DFT results

formula & space group & system & functional & remark & mean electron effective mass [electron masses] \\
\hline
monoclinic ordered Cs$_{0.5}$K$_{0.5}$AuCl$_{4}$ & C2, No. 5 & - & WC & doubtful & 7.13 \\
rhombohedral Li$_{2}$HCl & R$\bar{3}$m, No. 166 & +3% (0001) biaxial strain, out-of-plane dimension fixed & PBEsol & - & 0.47 \\
monoclinic HfCu$_{2}$Sr$_{2}$Se$_{5}$ & C2/m, No. 12 & - & r2SCAN & doubtful: the gap is so narrow that the bands may be inverted & 0.38 \\
triclinic nitrogen & P$\bar{1}$, No. 2 & - & rev-vdW-DF2 & - & 1.37 \\